DFT results

| compound | symmetry | case | method | remark | result |
|---|---|---|---|---|---|
| wurtzite aluminium nitride | P63mc | Hf–vacancy defect pair (Hf_Al–V_N), charge 0, spin 1, about Cs symmetry, nucleus: N with 4 Al at 1.87 to 1.92 Å, 3.63 Å from the atom with the most spin, mean of 2 alike | HSE | - | a_iso(¹⁴N) 9.21 MHz; ¹⁴N anisotropic hyperfine constant b (A∥ = a + 2b) 1.23 MHz; C_Q(¹⁴N) -0.14 MHz; electric field gradient asymmetry parameter 0.74; site spin magnetisation (Voronoi-cell integration) 0.053 electrons; s-projected spin magnetization within the atom's PAW sphere 0.006 electrons |
| wurtzite GaN | P63mc | Hg on Ga's site, charge +1, spin 1, about Cs symmetry, nucleus: N with 3 Ga at 1.91 to 1.95 Å and 1 Hg at 2.12 Å, 3.57 Å from the atom with the most spin, mean of 2 alike | HSE | - | a_iso(¹⁴N) 1.87 MHz; ¹⁴N anisotropic hyperfine constant b (A∥ = a + 2b) 3.54 MHz; C_Q(¹⁴N) 1.58 MHz; electric field gradient asymmetry parameter 0.20; site spin magnetisation (Voronoi-cell integration) 0.163 electrons; s-projected spin magnetization within the atom's PAW sphere 0.004 electrons |
| BN | F-43m | Si on B's site next to Si on B's site, charge +1, spin 1/2, about C2v symmetry, nucleus: N with 3 B at 1.57 Å and 1 Si at 1.73 Å, 1.73 Å from the atom with the most spin, mean of 2 alike | r2SCAN on HSE06 geometries | in a test radical the isotropic part was over 25% off the all-electron value | a_iso(¹⁴N) 12.1 MHz; ¹⁴N anisotropic hyperfine constant b (A∥ = a + 2b) 0.35 MHz |